Simulation summary

## HfO2 (Pca21), N on O's site next to Ti on Hf's site, charge 0, spin 1/2, on the O site with 3 Hf at a mean 2.10 Å, about C1 symmetry, nucleus: Hf with 6 O at 2.02 to 2.26 Å and 1 N at 2.26 Å, 2.26 Å from the atom with the most spin
DD-PBE0 on HSE06 geometries results
remark: hardly checked against measurements for such a metal; this charge is never the stable one; the electron may be partly the host's own; the isotropic part lacks core polarization
¹⁷⁷Hf Fermi contact hyperfine interaction: -14.4 MHz
¹⁷⁷Hf anisotropic hyperfine parameter b (A∥ = a + 2b): -0.49 MHz